Within r2SCAN, Ba2ScTaS6 (No. 14) is found to have a C44 of 36.5 GPa, a C55 of 37.2 GPa, a C66 of 37.6 GPa, a C15 of -1.3 GPa, a C25 of -1.1 GPa and a C35 of 0.8 GPa.

Y2V3O9 (P21) was studied in r2SCAN+U, where its C44 equals 116 GPa, its C55 equals 92.2 GPa, its C66 equals 83.4 GPa, its C15 equals 0.6 GPa, its C25 equals -0.4 GPa and its C35 equals -3.2 GPa.